DFT results

DFT-PBEsol gives c-silicon a longitudinal speed of sound in a polycrystal of 8.702 km/s, a transverse speed of sound in a polycrystal of 5.150 km/s and an elastic Debye temperature of 624.9 K. Measurements on Si (Fd-3m) find a longitudinal speed of sound of 8.95 km/s (298 K, isotropic average from elastic moduli), a transverse speed of sound of 5.39 km/s (single crystal) and a Debye temperature of 640 K (diamond, 300 K). DFT-PBEsol gives ordered AlP0.5Sb0.5 (#115) (+1% strain applied along the [100] axis) a longitudinal speed of sound in a polycrystal of 5.711 km/s, a transverse speed of sound in a polycrystal of 3.207 km/s and an elastic Debye temperature of 365.6 K.